| crystal | symmetry | case | functional | remark | work function [eV] |
|---|---|---|---|---|---|
| Cu2Ru3TaTi4(11-20) surface | R3m | 8.7 Å thick film | r2SCAN+rVV10 | - | 4.45 |
| PdBa2Ge(11-20) surface | R3m | 4.5 Å thick film | vdW-DF3-opt1 | - | 2.86 |
| Pd3Ir(100) surface | I4/mmm | 3.9 Å thick film | vdW-DF-cx | - | 5.11 |
| AgRuTi4(110) surface | P4/mmm | 4.2 Å thick film | HSE06 | - | 4.10 |
| Ga2InLa4(10-11) surface | R-3m | 8.9 Å thick film | r2SCAN+SOC | - | 2.83 |
| CuAu3Hf2(110) surface | P4mm | 4.9 Å thick film | PBEsol | - | 4.49 |
| Ga6Te5Se | - | Sn substituting for Ga (site 2 of 6) in a sheet, 1 in 18 | LDA | doubtful | 4.28 |
| YLaMg | - | (100) slab, t ≈ 8 Å, outermost Mg atoms replaced with Zn | rVV10 | - | 3.31 |
| Sn4Ru(110) surface | Ccce | 8.2 Å thick film | r2SCAN | doubtful: the cells may differ in a second way, such as a distortion that only some of them made, so their differences needn't come from the stated change | 4.47 |
| IrTiSc | - | (001) slab, about 8 Å thick, orientation given in the ordered crystal's axes, with lanthanum in place of the outermost scandium | HSE06 | doubtful | 2.50 |
| HgSn5Se6(010) surface | C2/m | 6.3 Å thick film | optPBE-vdW | - | 4.50 |
| Ti3Ni | Cmcm | (001) surface, 4.1 Å film | LDA | - | 3.86 |